Within DFT (PBE), a sheet of W2S3Se (Cm) (1 layer) (remark: doubtful) is found to have an E_vac − E_VBM of 5.73 eV.

The (110) surface of CuTlSe2 (I-42d) (6.2 Å film) was studied in DFT (PBEsol), where its E_vac − E_VBM equals 5.00 eV.

A sheet of InGaSe2 (Pm) (1 layer) was studied in PBE+D3(BJ), where its E_vac − E_VBM equals 5.92 eV.

ordered Mg0.6Zn0.4O(100) surface (C2/m) (film thickness 13.0 Å) was studied in DFT-LDA, where its E_vac − E_VBM equals 4.25 eV.

Within RPBE, the (010) surface of HfZrO4 (Pc) (10.6 Å film) is found to have an E_vac − E_VBM of 6.90 eV.

A two-dimensional structure of germanium carbide (P6_3/mmc) (5-layer slab) was studied in LDA+SOC, where its E_vac − E_VBM equals 5.21 eV.

Within r²SCAN+D4, the (11-20) surface of InGaAsBi (R3m) (6.6 Å film) is found to have an E_vac − E_VBM of 4.67 eV.

Within PW91, the (100) surface of Ta2O5 (Cmmm) (7.7 Å film) is found to have an E_vac − E_VBM of 6.55 eV.

Within RPBE+D3, a two-dimensional structure of BiSbTe3 (R3m) (2-layer slab) (remark: doubtful) is found to have an E_vac − E_VBM of 4.52 eV.

Within HSE06 hybrid DFT, a sheet of Mo4Te5Se3 (remark: doubtful) is found to have an E_vac − E_VBM of 5.40 eV.

A sheet of Sn2NBr was studied in DFT (PBE), where its E_vac − E_VBM equals 5.42 eV.

Within DFT (PBE), a (110) film of GaP (about 12 Å thick) is found to have an E_vac − E_VBM of 5.32 eV.

Within DFT (PBEsol), ordered Ga0.8Al0.2P(100) surface (Imm2) (film thickness 7.8 Å) is found to have an E_vac − E_VBM of 5.48 eV.

ordered Sn0.2Ge0.8Se0.2Te0.8(11-20) surface (R3m) (film thickness 4.2 Å) was studied in r2SCAN meta-GGA, where its E_vac − E_VBM equals 4.97 eV.

Within PW91, a two-dimensional structure of Bi3SbTe6 is found to have an E_vac − E_VBM of 5.37 eV.

Within revPBE, LuYO3(11-20) surface (P3m1) (film thickness 3.6 Å) is found to have an E_vac − E_VBM of 4.28 eV.